According to r2SCAN meta-GGA, the 121Sb Mössbauer spectrum of VSb2 (vanadium diantimonide) (Fddd) has an average isomer shift relative to InSb of -0.91 mm/s.

According to r2SCAN meta-GGA, Y2CuSb (Amm2) has a size of the Sb NMR quadrupolar coupling C_Q of 99.7 MHz and a highest ν_NQR(Sb) of 29.3 MHz.

According to r2SCAN meta-GGA, Zr2Rh6C (Fm-3m) has a plasma energy ħω_p of 4.10 eV, a r.m.s. Fermi speed of 3.55 ×10⁵ m/s and an electrical resistivity times electron MFP of 11.1 ×10⁻¹⁶ Ω m².

According to r2SCAN+rVV10, Rb3HS (P-1) has an energy above the hull (EAH) of 60 meV per atom, a cohesive energy (E_coh) of 2.37 eV per atom and a ρ of 2.87 g/cm3.

At the r2SCAN meta-GGA level, Cu3InSe4 (I-42m) shows an absorptive part of the interband relative permittivity at 3 eV of 2.7 and an absorptive part of the interband relative permittivity at 5 eV of 7.0.

At the r2SCAN meta-GGA level, CaPdAuBi (F-43m) shows a C_abs/V of a small sphere in water (400–700 nm) of 22 μm²/μm³ and a C_abs/V of a small sphere in water (700–1350 nm) of 3.5 μm²/μm³.

According to r2SCAN meta-GGA, Ca4Au3Ga (Pmm2) has an absorptive part of the interband relative permittivity at 0.5 eV of 84, an absorptive part of the interband relative permittivity at 0.75 eV of 49, an absorptive part of the interband relative permittivity at 1 eV of 27, an absorptive part of the interband relative permittivity at 1.25 eV of 16, an absorptive part of the interband relative permittivity at 1.5 eV of 12 and an absorptive part of the interband relative permittivity at 2 eV of 7.5.

At the r2SCAN+rVV10 level, BaLaAlTe4 (P21/m) shows a ρ of 5.45 g/cm3.

At the r2SCAN meta-GGA level, SrPtTeO6 (P312) shows a stiffness matrix element C11 of 228 GPa, a stiffness matrix element C12 of 118 GPa, a stiffness matrix element C13 of 63.2 GPa, a stiffness matrix element C33 of 114 GPa, a stiffness matrix element C44 of 44.4 GPa and a stiffness matrix element C15 of -13.1 GPa.

At the r2SCAN with spin–orbit coupling level, Cu3GaAl2Se6 (C2) shows a valence-band spin splitting of 4 meV, a spin-splitting coefficient α_VB of 0.15 eV Å and a conduction-band spin splitting of 0.00 meV.

At the r2SCAN meta-GGA level, Ca3BCNBr2 (Pnma) shows a boron 2p occupation number per atom of 2.1, a normalized first moment of the occupied B 2p projected density of states about the VBM of -4.08 eV, a carbon 2p occupation number per atom of 4.0, a normalized first moment of the occupied C 2p projected density of states about the VBM of -1.26 eV, a nitrogen 2p occupation number per atom of 4.5 and a normalized first moment of the occupied N 2p projected density of states about the VBM of -2.67 eV.

At the r2SCAN meta-GGA level, ZrTaCu2Ge4 (P4mm) shows a real part of the dielectric function at 633 nm of 2.9 and an ε″(633 nm) of 29.

According to r2SCAN+U, Cs2MnW3O12 (R-3m) has a shortest W–O distance of 1.87 Å, a shortest Mn–O distance of 1.88 Å and a shortest Cs–O distance of 3.19 Å.

According to r2SCAN meta-GGA, Nb4W3Rh (Pmmm) has a stiffness matrix element C11 of 378 GPa, a stiffness matrix element C12 of 175 GPa, a stiffness matrix element C13 of 171 GPa, a stiffness matrix element C22 of 351 GPa, a stiffness matrix element C23 of 190 GPa and a stiffness matrix element C33 of 358 GPa.

At the r2SCAN meta-GGA level, ordered SrSn1.5Ge0.5 (Pmm2) shows an electronic density of states N(E_F) with SO coupling of 0.33 per eV per atom.

At the r2SCAN meta-GGA level, La2Cu4AlSi3 (P-4m2) shows a reflectivity at 450 nm of 48 %, a reflectivity at 550 nm of 50 %, a reflectivity at 633 nm of 47 % and a reflectivity at 650 nm of 48 %.

At the r2SCAN+U level, Mn2O3F (Cmcm) shows a calculated minimum direct energy gap of 0.33 eV.

At the r2SCAN+rVV10 level, C16H16CuN2S4 (P21/c) shows a conduction-band density-of-states effective mass of 6.4 m₀, an effective density of states for electrons at T = 300 K of 4.1e+20 cm^-3, a gap to the next-higher conduction band in the same spin channel of 0.00 eV, a spin splitting between the conduction band edges of 1.06 eV, an effective mass of holes of 27 m₀ and a DOS effective mass m*_DOS (holes) of 7.8 m₀.

At the r2SCAN shifted to the HSE06 gap level, HoAgZrS4 (Imma) (remark: 4f levels left out) shows a calculated E_onset − E_g of 0.25 eV, a photon energy hν at the 10 per micron onset of direct absorption of 2.95 eV, a direct contribution to the absorption coefficient at 589 nm of 3.4 per μm and a maximum theoretical PV efficiency for a 0.5-micrometer-thick absorber (direct absorption only) of 24.1 %.

According to HSE06 hybrid DFT, NaCr2Cl6 (C2/m) has a calculated minimum direct energy gap of 0.56 eV.

According to r2SCAN+rVV10, CeBi3S6 (P21/m) has a net spin moment of 0.0 μB/atom.

According to r2SCAN+U, BaSrCoWO6 (R3m) has a ΔE_f of -2.6 eV per atom.

At the r2SCAN meta-GGA level, Y2ScZrN4 (P2/m) shows a position of the reflectivity dip of 650 nm and a reflectance at the dip of 1 %.

According to r2SCAN meta-GGA, ordered ZrGe0.5Si0.5 (Amm2) has a volume of 18 Å³ per atom.

At the r2SCAN meta-GGA level, DyPtAl (Pnma) shows a PDOS(E_F) of dysprosium 5d orbitals per eV per atom of Dy of 0.56, a PDOS(E_F) of platinum 5d orbitals per eV per atom of Pt of 0.15 and a PDOS(E_F) of aluminum 3p orbitals per eV per atom of Al of 0.41.

According to r2SCAN meta-GGA, Sr3Au4Al4 (Immm) has a plasma energy ħω_p of 3.90 eV, a r.m.s. Fermi speed of 5.75 ×10⁵ m/s, an electrical resistivity times electron MFP of 20.8 ×10⁻¹⁶ Ω m², a minimum unscreened plasma frequency of 3.62 eV, a maximum plasma frequency of 4.12 eV and a ρ_0λ along the best axis of 19.0 ×10⁻¹⁶ Ω m².

At the r2SCAN meta-GGA level, AgCuF6 (R-3) shows a pressure coefficient of the band gap dE_g/dP of 29.3 meV/GPa, a calculated derivative of the band gap with respect to ln V of -0.81 eV, a calculated volume deformation potential of the minimum direct band gap of -0.28 eV, a slope of ln(magnetic moment) vs. ln(volume) of -0.62 and a K of 27.6 GPa.

According to r2SCAN+U, CrPu(BO3)2 (R-3) has a conduction-band density-of-states effective mass of 20 m₀, an effective density of states for electrons at T = 300 K of 2.2e+21 cm^-3, a gap to the next-higher conduction band in the same spin channel of 0.00 eV, a spin splitting between the conduction band edges of 1.12 eV, a DOS effective mass m*_DOS (holes) of 41 m₀ and a hole effective density of states (Nv) at 300 K of 6.5e+21 cm^-3.

According to r2SCAN meta-GGA, SrMg4Au2 (P42/mnm) (remark: metallic, and in good metals electrons carry most of the heat) has a bulk-to-shear modulus ratio of 2.23, a P-wave velocity V_P of 3.78 km s⁻¹, a sound velocity v_T (shear mode) of 2.00 km s⁻¹, a Debye-averaged speed of sound of 2.24 km s⁻¹, a Debye characteristic temperature of 235 K and a κ_min of 0.54 W/m·K.

At the r2SCAN meta-GGA level, Ba3HfTi2O9 (P-3m1) shows a hole eff. mass (ab plane) of 2.0 m₀ and a hole effective mass along c of 2.1 m₀.

At the r2SCAN meta-GGA level, MgHf4Zr5 (P4/mmm) shows an electronic density of states N(E_F) with SO coupling of 1.16 per eV per atom and a binding energy per atom relative to free atoms (SOC included) of 5.33 eV per atom.

At the r2SCAN meta-GGA level, MgRhIn4 (I4/mcm) shows a reflectivity at 450 nm of 57 %, a reflectivity at 550 nm of 58 %, a reflectivity at 633 nm of 56 % and a reflectivity at 650 nm of 56 %.